DFT results

| Compound | Symmetry | Theory | Lattice thermal conductivity at 300 K by Slack's formula [W/(m K)] |
|---|---|---|---|
| Rb2SnAs2 | Ibam | Slack's formula on r2SCAN+rVV10's elastic constants | 0.301 |
| ordered Mg0.75Zn0.25Te | P-43m | Slack's formula on r2SCAN+rVV10's elastic constants | 1.2 |
| MgHfN2 | I41/amd | Slack's formula on r2SCAN's elastic constants | 54.5 |
| CuHg2GaS4 | I-42m | Slack's formula on r2SCAN's elastic constants | 1.4 |